At the vdW-DF3-opt1 level, a chlorine dopant on a fluorine site (Cl_F) (site 1 of 2) in In2TiF6 (space group #12) (1 in 18) (remark: doubtful: it includes the strain energy of another functional's geometry) shows a ΔE_sub of 2.29 eV. At the vdW-DF-C09 level, an aluminum dopant on a tin site (Al_Sn) (next to 5 Se and 1 Te) in ordered SnSe1.5Te0.5 (space group #6) (1 in 8) (remark: doubtful: it includes the strain energy of another functional's geometry) shows a ΔE_sub of -0.78 eV.